Within r2SCAN+SOC, a neutral Ti vacancy (V_Ti) (next to 8 Cu and 4 Ti) in AgCu4Ti3 [Pmm2, no. 25] (32-atom host supercell, chemical potentials taken from the elemental phases) (remark: doubtful: it includes the strain energy of another functional's geometry) is found to have a defect formation energy of 1.78 eV.